First-principles data

| crystal | space group | functional | remark | conduction-band effective mass [m_e] |
|---|---|---|---|---|
| PdCaO$_3$ | Cmcm | DFT (PBEsol) | - | 0.96 |
| SnCaK$_2$O$_4$ | P2/m | r²SCAN+D3(BJ) | - | 0.37 |
| Rb4AuBr3 | Cmmm | TASK | - | 1.03 |
| BiVO$_5$ | C2/c | LDA+U | - | 1.57 |
| Al$_4$GaAs$_3$Sb$_2$ | R3m | DFT (PBEsol) | - | 0.09 |
| SiAsS | P-1 | vdW-DF3-opt1 | - | 0.44 |
| InHgCsF$_6$ | P312 | DFT-LDA | - | 0.67 |
| Sn$_2$Ge$_2$STe$_3$ | R3m | DFT-LDA | - | 0.14 |
| MgCaRb$_2$As$_2$ | P-4m2 | N12 | - | 0.15 |
| CsAlSe3 | Cc | DFT (PBEsol) | doubtful | 1.19 |
| HgCd$_2$ZnS$_3$Se | Pm | MS0 | - | 0.10 |
| BaInGeH | P3m1 | LAK | - | 0.06 |
| Al$_2$CdSeTe$_3$ | P1 | vdW-DF-cx | - | 0.17 |
| Y$_2$Sr$_3$O$_6$ | I4/mmm | DFT (PBEsol) | - | 0.39 |
| Al$_2$ScYN$_4$ | C2/m | r2SCAN meta-GGA | doubtful | 0.36 |
| AuCdI3 | C2/m | HSE06+D3(BJ) | - | 0.20 |
| SnMg$_2$S$_3$ | P-3m1 | mBJ | - | 0.50 |
| rubidium lithium molybdate | I-4 | r²SCAN+D3(BJ)-ATM | - | 2.33 |
| SnInTlHgBr$_4$ | Cm | HSEsol | - | 0.31 |
| RhTlF$_6$ | R-3 | r2SCAN meta-GGA | - | 0.84 |
| CdAg$_2$SiTe$_4$ | I-42m | r2SCAN meta-GGA | - | 0.09 |
| LaTeF | P6$_3$/mmc | MN12-L | - | 0.30 |
| Mg$_4$KAs$_3$ | R-3m | r2SCAN meta-GGA | - | 0.17 |
| TlSeO$_3$F | P2$_1$/m | DFT (PBEsol) | - | 0.69 |